Calculated properties

Compound & Theory & Shortest C–Ir bond length between adsorbate and surface [angstrom] & Shortest H–Ir bond length between adsorbate and surface [angstrom] & Longest intra-adsorbate C-C bond length [angstrom] & Internal C-H bond length of the adsorbate [angstrom] \\
\hline
cyclo[C(CH$_2$CH$_3$)CH$_2$CH$_2$CHCH](ads) on Ir(100) & rev-vdW-DF2 & 2.12 & 1.88 & 1.54 & 1.17 \\